With LDA, we obtain for 4H-SnS2 [P63mc] a VRH shear modulus G of 26.84 GPa, a modulus of elasticity (Hill average) of 66.33 GPa, a C11 of 140.7 GPa, a C12 of 36.65 GPa and a C13 of 17.74 GPa. Calculations on AlB5N6 [P-6m2] with PBE+D3(BJ) yield a harmonic mean of the directional hole effective masses of 1.290 mₑ. With PBE, we obtain for an isolated sheet of vanadium(IV) sulfide (on the lattice of TaS2) an E_vac − E_CBM of 5.87 eV. With PBE, we obtain for AlH3 [R-3c] (at 3 GPa) a minimum optical phonon frequency ω_min at the Γ point (imaginary modes negative) of 300.7 1/cm.